Relaxed structures from a DFT study of In on Al's site at the As core of the 30° Shockley partial in AlAs (F-43m)

They can include metastable forms and reference structures, such as a clean host or a free molecule. Learned potentials proposed many of the starting structures, and made any amorphous part.

The defect in the dipole's cell (Al287As288In), relaxed in r2SCAN:
576
Lattice="21.4726 -19.6914 0.9582 20.3661 19.6914 -0.876 0 0 16.0645" pbc="T T T"
As 12.513 9.428 -0.38
Al 14.851 10.235 -0.256
Al 28.768 10.23 -0.309
As 17.216 6.141 -0.21
As 24.185 6.13 -0.177
Al 26.498 6.943 -0.231
Al 19.541 6.951 -0.175
As 19.513 9.408 -0.187
As 26.464 9.399 -0.232
Al 21.834 10.221 -0.181
As 14.877 12.697 -0.229
Al 17.21 13.511 -0.153
Al 24.146 13.495 -0.172
Al 24.257 3.673 -0.121
As 21.833 12.68 -0.143
As 17.275 15.971 -0.062
As 24.166 15.955 -0.093
Al 15.254 0.416 0.048
Al 22.07 0.399 0.024
Al 19.607 16.806 -0.038
Al 26.908 -2.86 0.22
As 13.045 -0.512 0.231
Al 13.028 -2.96 0.304
As 29.341 -6.946 0.379
As 31.692 -3.594 0.368
Al 10.744 -6.319 0.476
Al 31.671 -6.078 0.471
As 10.78 -3.908 0.492
As 8.399 -7.02 0.599
Al 6.097 -2.904 0.72
Al 34.047 -2.818 0.827
As 6.124 -0.429 0.878
Al 3.891 0.447 0.972
As 41.279 -0.423 1.068
Al 38.978 0.41 1.131
As 34.212 -0.375 1.227
As 4.232 2.889 1.209
Al 6.592 3.69 1.273
As 6.651 6.151 1.372
Al 34.545 3.748 1.477
As 34.586 6.197 1.514
As 11.434 2.814 1.646
As 32.237 3.02 1.635
Al 8.993 6.952 1.554
Al 11.346 10.273 1.606
As 13.703 6.139 1.701
Al 29.954 7.004 1.659
As 29.938 9.45 1.68
As 9.581 -0.628 1.806
Al 13.758 3.678 1.773
Al 27.724 3.681 1.827
As 20.706 6.133 1.84
As 27.662 6.141 1.771
Al 23.024 6.946 1.831
Al 16.037 6.954 1.785
As 16.021 9.414 1.763
As 22.992 9.403 1.823
Al 18.35 10.228 1.819
Al 25.306 10.214 1.784
As 25.297 12.671 1.818
As 30.081 -0.428 1.917
As 18.457 2.861 1.885
As 25.42 2.858 1.891
Al 20.776 3.676 1.899
As 18.364 12.688 1.857
Al 20.686 13.508 1.875
Al 23.055 16.802 1.942
As 23.257 -0.422 2.034
Al 25.563 0.402 2.001
As 20.737 15.968 1.963
As 16.325 -0.417 2.107
Al 11.775 0.4 2.077
Al 18.622 0.408 2.056
As 18.76 -16.818 2.21
Al 21.073 -15.987 2.171
As 21.144 -13.527 2.247
Al 21.14 -6.149 2.248
As 21.081 -3.693 2.177
Al 16.444 -2.876 2.212
Al 23.398 -2.876 2.18
Al 16.528 -12.693 2.309
Al 23.466 -12.706 2.254
As 16.532 -10.238 2.333
As 23.491 -10.246 2.281
Al 18.845 -9.423 2.286
Al 25.818 -9.429 2.323
As 18.824 -6.966 2.267
As 25.812 -6.969 2.293
As 14.153 -3.731 2.327
As 28.098 -3.686 2.268
Al 30.421 -2.829 2.305
Al 32.213 0.668 2.303
Al 14.187 -6.185 2.361
Al 28.139 -6.143 2.363
Al 9.563 -3.03 2.422
As 30.493 -10.265 2.466
Al 11.895 -9.46 2.47
As 11.883 -7.013 2.506
As 32.839 -6.941 2.511
Al 7.238 -6.212 2.619
Al 35.184 -6.156 2.727
As 7.25 -3.761 2.677
As 35.24 -3.696 2.816
Al 7.485 0.413 2.758
Al 37.594 -2.885 2.912
As 2.829 -0.424 2.988
Al 0.541 0.42 3.04
As 37.818 -0.431 3.117
Al 35.517 0.373 3.216
As 7.813 2.826 3.266
As 35.665 2.855 3.446
Al 33.433 6.991 3.544
Al 10.184 3.593 3.591
As 10.179 6.078 3.582
As 12.512 9.419 3.636
Al 31.144 3.822 3.676
As 31.102 6.255 3.664
Al 12.509 6.943 3.687
Al 28.779 10.242 3.703
As 14.94 2.854 3.821
As 28.888 2.859 3.824
As 17.21 6.132 3.807
As 24.191 6.135 3.837
Al 19.537 6.947 3.842
Al 26.503 6.956 3.782
As 19.514 9.407 3.828
As 26.471 9.413 3.782
Al 14.847 10.235 3.76
Al 21.836 10.225 3.835
As 14.868 12.7 3.789
Al 24.162 13.507 3.843
As 21.948 2.857 3.915
Al 17.274 3.673 3.875
Al 24.257 3.677 3.892
As 21.845 12.686 3.871
Al 17.202 13.51 3.867
As 24.215 15.972 3.92
As 26.69 -0.42 4.043
Al 22.102 0.403 4.033
Al 28.994 0.382 3.962
As 17.257 15.97 3.963
Al 19.587 16.803 3.983
As 19.806 -0.421 4.054
Al 15.085 0.406 4.072
As 22.22 -16.81 4.174
Al 17.6 -15.997 4.232
Al 24.549 -15.98 4.183
As 17.614 -3.701 4.215
As 24.576 -3.696 4.21
Al 19.919 -2.877 4.179
Al 26.898 -2.867 4.244
As 12.748 -0.435 4.198
As 17.669 -13.532 4.301
As 24.625 -13.521 4.266
Al 19.983 -12.708 4.263
Al 26.957 -12.704 4.328
As 20.002 -10.246 4.291
As 26.995 -10.239 4.344
Al 22.322 -9.427 4.285
As 22.307 -6.968 4.264
Al 17.666 -6.157 4.279
Al 24.631 -6.153 4.287
Al 12.96 -2.891 4.307
As 13.071 -10.259 4.447
Al 15.379 -9.439 4.357
Al 29.328 -9.415 4.449
As 15.361 -6.988 4.35
As 29.344 -6.941 4.396
As 31.707 -3.586 4.38
Al 10.692 -6.159 4.498
Al 31.675 -6.073 4.485
As 10.649 -3.67 4.518
As 8.394 -6.996 4.614
Al 6.171 -2.901 4.731
Al 34.085 -2.849 4.829
As 6.424 -0.434 4.833
Al 32.283 0.667 4.891
Al 4.086 0.414 4.952
As 41.208 -0.425 5.101
Al 38.914 0.412 5.169
As 4.263 2.872 5.215
As 34.423 -0.442 5.261
Al 6.611 3.68 5.271
As 6.661 6.144 5.374
Al 34.568 3.752 5.479
As 34.594 6.2 5.533
Al 9.002 6.941 5.555
Al 11.345 10.272 5.619
As 11.392 2.79 5.69
As 32.28 2.998 5.655
As 13.693 6.121 5.721
Al 29.949 7.015 5.689
As 29.936 9.459 5.7
Al 13.738 3.655 5.799
Al 27.715 3.686 5.816
As 27.658 6.147 5.783
Al 16.029 6.945 5.8
Al 23.026 6.945 5.845
As 16.018 9.407 5.777
As 22.992 9.402 5.839
Al 18.348 10.224 5.833
Al 25.306 10.212 5.801
As 25.294 12.668 5.839
As 18.463 2.86 5.898
As 25.413 2.86 5.904
Al 20.781 3.676 5.914
As 20.709 6.132 5.855
As 18.366 12.684 5.868
Al 20.689 13.508 5.886
Al 23.063 16.808 5.943
As 16.332 -0.424 6.046
As 30.277 -0.362 5.96
Al 18.628 0.407 6.031
Al 25.534 0.403 6.032
As 20.745 15.969 5.968
As 23.239 -0.425 6.063
As 18.744 -16.817 6.228
Al 21.061 -15.985 6.19
As 21.081 -3.695 6.201
Al 16.443 -2.88 6.208
Al 23.396 -2.878 6.2
As 21.138 -13.524 6.265
Al 16.535 -12.694 6.326
Al 23.459 -12.698 6.272
As 23.491 -10.238 6.297
Al 18.848 -9.424 6.306
Al 25.819 -9.42 6.34
As 18.825 -6.967 6.29
As 25.82 -6.958 6.31
Al 21.141 -6.152 6.269
As 14.147 -3.722 6.288
As 28.123 -3.663 6.281
Al 30.452 -2.792 6.317
Al 11.652 0.389 6.263
As 16.537 -10.241 6.357
Al 14.189 -6.18 6.353
Al 28.149 -6.126 6.378
As 30.496 -10.273 6.476
Al 11.896 -9.461 6.454
As 11.886 -7.014 6.452
As 32.836 -6.942 6.527
Al 7.236 -6.22 6.646
Al 9.537 -3.015 6.644
As 7.231 -3.772 6.73
Al 35.179 -6.156 6.753
As 35.226 -3.695 6.858
Al 37.578 -2.878 6.94
As 2.867 -0.416 6.928
Al 0.569 0.42 7.006
Al 7.364 0.442 6.968
As 37.766 -0.42 7.178
As 9.537 -0.606 7.256
Al 35.466 0.434 7.306
As 7.778 2.863 7.301
As 35.664 2.892 7.476
Al 10.164 3.617 7.62
As 10.171 6.096 7.599
Al 33.427 7.001 7.558
Al 31.122 3.759 7.667
As 31.112 6.21 7.67
Al 12.507 6.948 7.702
As 12.512 9.423 7.65
Al 28.769 10.235 7.722
As 14.966 2.86 7.834
As 28.854 2.885 7.83
As 17.217 6.142 7.822
Al 26.499 6.945 7.801
As 19.514 9.41 7.844
As 26.465 9.402 7.799
Al 14.85 10.232 7.775
As 14.877 12.695 7.802
Al 29.029 0.435 7.913
As 21.947 2.856 7.934
Al 17.288 3.687 7.887
Al 24.258 3.675 7.911
As 24.187 6.132 7.855
Al 19.543 6.952 7.856
Al 21.835 10.223 7.851
As 21.835 12.682 7.888
Al 17.21 13.51 7.879
Al 24.149 13.498 7.859
As 24.171 15.958 7.938
As 26.728 -0.41 8.031
As 17.275 15.97 7.97
Al 19.607 16.805 7.994
As 13.001 -0.466 8.128
As 19.769 -0.418 8.069
Al 15.244 0.417 8.059
Al 22.075 0.4 8.055
As 22.227 -16.811 8.18
Al 24.557 -15.982 8.185
As 17.596 -3.695 8.229
As 24.586 -3.69 8.225
Al 19.906 -2.873 8.194
Al 17.607 -15.99 8.258
As 17.672 -13.528 8.322
As 24.628 -13.523 8.272
Al 19.985 -12.705 8.283
Al 26.963 -12.713 8.335
As 20.007 -10.245 8.309
Al 22.325 -9.425 8.304
As 22.313 -6.966 8.282
Al 17.655 -6.153 8.295
Al 24.636 -6.148 8.304
Al 13.019 -2.93 8.311
Al 26.909 -2.859 8.253
As 26.995 -10.246 8.356
Al 15.367 -9.434 8.37
As 15.345 -6.979 8.36
As 29.34 -6.944 8.409
As 31.692 -3.594 8.4
As 13.05 -10.235 8.463
Al 29.327 -9.418 8.457
Al 10.746 -6.31 8.504
Al 31.67 -6.077 8.502
As 10.78 -3.897 8.514
As 8.402 -7.014 8.631
Al 6.103 -2.899 8.751
Al 34.047 -2.818 8.859
As 6.15 -0.426 8.893
Al 3.91 0.446 8.996
As 41.279 -0.423 9.102
Al 38.979 0.41 9.164
As 4.234 2.89 9.239
As 34.211 -0.375 9.259
Al 6.592 3.694 9.301
As 6.652 6.155 9.4
Al 34.545 3.748 9.51
As 34.586 6.197 9.547
Al 8.994 6.958 9.569
Al 11.346 10.275 9.634
As 11.439 2.829 9.677
As 32.237 3.021 9.668
As 13.707 6.144 9.733
Al 29.955 7.006 9.691
As 29.938 9.452 9.711
As 9.598 -0.611 9.788
Al 13.765 3.686 9.805
As 27.663 6.143 9.802
Al 16.041 6.958 9.817
As 16.023 9.417 9.795
Al 25.309 10.218 9.816
As 18.46 2.862 9.917
As 25.42 2.859 9.924
Al 20.778 3.678 9.931
Al 27.724 3.682 9.859
As 20.709 6.134 9.872
Al 23.026 6.948 9.863
As 22.994 9.405 9.855
Al 18.352 10.23 9.851
As 18.366 12.69 9.889
As 25.3 12.675 9.85
Al 20.688 13.509 9.907
As 30.081 -0.428 9.95
Al 11.792 0.41 10.038
Al 25.563 0.403 10.034
As 20.74 15.97 9.994
Al 23.059 16.804 9.973
As 16.328 -0.418 10.111
As 23.256 -0.421 10.068
Al 18.624 0.409 10.074
As 18.76 -16.819 10.243
Al 21.074 -15.987 10.204
As 21.081 -3.692 10.211
Al 16.444 -2.876 10.237
Al 23.398 -2.875 10.213
As 21.144 -13.527 10.281
Al 16.528 -12.693 10.342
Al 23.466 -12.706 10.287
As 23.492 -10.246 10.314
Al 18.846 -9.423 10.319
As 18.824 -6.966 10.301
As 25.812 -6.968 10.326
Al 21.14 -6.149 10.282
As 14.151 -3.727 10.329
As 28.098 -3.686 10.301
Al 30.422 -2.829 10.337
Al 32.213 0.669 10.336
As 16.533 -10.238 10.367
Al 25.818 -9.428 10.355
Al 14.187 -6.182 10.379
Al 28.14 -6.143 10.395
Al 9.566 -3.011 10.439
As 30.493 -10.26 10.49
Al 11.894 -9.453 10.502
As 11.881 -7.004 10.536
As 32.84 -6.939 10.541
Al 7.241 -6.206 10.65
As 7.256 -3.753 10.708
Al 35.185 -6.155 10.758
As 35.241 -3.695 10.847
Al 7.504 0.422 10.776
Al 37.594 -2.885 10.944
As 2.842 -0.423 11.012
As 37.818 -0.431 11.149
Al 0.55 0.42 11.069
Al 35.517 0.373 11.249
As 7.814 2.835 11.293
As 35.665 2.855 11.479
Al 10.174 3.639 11.596
As 10.176 6.113 11.601
Al 33.432 6.994 11.575
Al 31.143 3.823 11.708
As 31.102 6.257 11.696
Al 12.514 6.956 11.715
As 12.514 9.43 11.666
Al 28.78 10.244 11.734
As 17.214 6.138 11.839
Al 26.503 6.957 11.814
As 26.472 9.414 11.814
Al 14.85 10.241 11.792
As 14.87 12.705 11.821
As 14.947 2.862 11.853
As 21.948 2.858 11.948
As 28.888 2.859 11.856
Al 17.279 3.68 11.907
Al 24.256 3.677 11.924
As 24.191 6.135 11.869
Al 19.541 6.951 11.873
As 19.517 9.41 11.86
Al 21.838 10.226 11.867
As 21.847 12.688 11.903
Al 17.204 13.513 11.899
Al 24.164 13.508 11.875
Al 28.993 0.382 11.995
As 17.259 15.973 11.995
As 24.217 15.974 11.951
Al 19.589 16.804 12.014
As 12.821 -0.468 12.097
As 19.796 -0.419 12.083
As 26.689 -0.421 12.076
Al 15.119 0.412 12.082
Al 22.095 0.403 12.064
As 22.223 -16.81 12.206
Al 24.552 -15.981 12.214
As 17.609 -3.697 12.245
As 24.576 -3.696 12.243
Al 19.915 -2.874 12.21
Al 17.601 -15.996 12.265
As 17.67 -13.531 12.335
As 24.628 -13.521 12.298
Al 19.983 -12.707 12.296
As 20.002 -10.245 12.324
Al 22.322 -9.427 12.318
As 22.307 -6.967 12.298
Al 17.663 -6.154 12.311
Al 24.631 -6.153 12.321
Al 12.966 -2.908 12.317
Al 26.898 -2.867 12.277
Al 26.96 -12.703 12.359
As 26.996 -10.238 12.376
Al 15.377 -9.433 12.387
As 15.356 -6.979 12.377
As 29.345 -6.94 12.427
As 31.707 -3.585 12.412
As 13.07 -10.255 12.478
Al 29.33 -9.415 12.478
Al 10.69 -6.145 12.529
Al 31.676 -6.073 12.516
As 10.644 -3.649 12.549
As 8.396 -6.994 12.645
Al 6.174 -2.9 12.762
Al 34.085 -2.848 12.861
As 6.438 -0.432 12.857
Al 32.283 0.668 12.923
Al 4.094 0.414 12.981
As 41.213 -0.423 13.13
Al 38.917 0.413 13.2
As 4.267 2.872 13.248
As 34.423 -0.442 13.293
Al 6.613 3.683 13.303
As 6.663 6.146 13.406
Al 34.568 3.753 13.511
As 34.594 6.201 13.565
Al 9.001 6.949 13.587
As 11.386 2.942 13.695
As 32.28 2.999 13.687
Al 29.949 7.015 13.721
As 29.936 9.459 13.732
Al 11.347 10.276 13.651
Al 13.754 3.69 13.826
Al 27.714 3.685 13.848
As 13.705 6.15 13.752
As 27.658 6.146 13.815
Al 16.039 6.96 13.833
As 16.023 9.419 13.809
Al 25.303 10.207 13.833
As 18.462 2.861 13.932
As 25.411 2.859 13.937
Al 20.78 3.675 13.947
As 20.708 6.131 13.887
Al 23.025 6.943 13.878
As 22.989 9.399 13.871
Al 18.353 10.23 13.865
As 18.369 12.689 13.901
As 25.287 12.66 13.872
Al 20.691 13.51 13.918
As 30.277 -0.362 13.992
As 20.746 15.97 14
Al 23.064 16.809 13.975
As 16.323 -0.421 14.084
As 23.233 -0.425 14.095
Al 18.622 0.407 14.067
Al 25.529 0.402 14.065
Al 21.063 -15.985 14.221
As 21.077 -3.693 14.233
Al 16.439 -2.877 14.24
Al 23.393 -2.877 14.232
As 18.745 -16.816 14.26
As 21.14 -13.524 14.297
Al 23.461 -12.698 14.304
As 23.493 -10.238 14.329
Al 18.846 -9.421 14.338
As 18.822 -6.964 14.323
As 25.821 -6.959 14.342
Al 21.138 -6.15 14.301
As 14.141 -3.716 14.318
As 28.123 -3.664 14.313
Al 30.452 -2.792 14.349
In 11.643 0.398 14.281
Al 16.533 -12.69 14.358
As 16.534 -10.235 14.388
Al 25.821 -9.421 14.373
Al 14.186 -6.174 14.384
Al 28.151 -6.128 14.411
As 30.496 -10.266 14.508
Al 11.894 -9.457 14.484
As 11.883 -7.009 14.482
As 32.837 -6.939 14.559
Al 7.228 -6.232 14.679
Al 9.521 -3.042 14.693
Al 35.18 -6.153 14.785
As 7.216 -3.79 14.763
As 35.227 -3.693 14.89
Al 37.579 -2.877 14.972
As 2.869 -0.415 14.957
Al 0.57 0.42 15.037
Al 7.325 0.445 15.016
As 37.768 -0.419 15.208
Al 35.467 0.434 15.337
As 7.776 2.862 15.335
As 9.442 -0.664 15.368
As 35.665 2.892 15.507
As 10.165 6.114 15.642
Al 33.426 7.002 15.589
Al 10.154 3.641 15.662
Al 31.121 3.759 15.699
As 31.111 6.21 15.702
Al 12.507 6.954 15.737
Al 29.029 0.435 15.945
As 14.958 2.857 15.864
As 28.854 2.884 15.862
Al 17.282 3.685 15.919
As 21.945 2.855 15.967
As 19.761 -0.417 16.107
As 26.728 -0.411 16.062
As 22.228 -16.811 16.212
Al 24.558 -15.983 16.217
Al 19.901 -2.872 16.227
Al 17.607 -15.989 16.288
As 24.63 -13.523 16.304
Al 19.985 -12.705 16.314
As 20.006 -10.244 16.34
Al 22.325 -9.425 16.336
As 22.312 -6.966 16.313
Al 17.652 -6.15 16.328
Al 24.636 -6.148 16.335
As 17.59 -3.692 16.263
As 24.585 -3.69 16.256
As 17.672 -13.526 16.353
Al 26.965 -12.714 16.369
As 26.996 -10.247 16.39
Al 15.365 -9.428 16.403
As 15.339 -6.971 16.396
As 13.049 -10.234 16.493
Al 29.329 -9.421 16.494
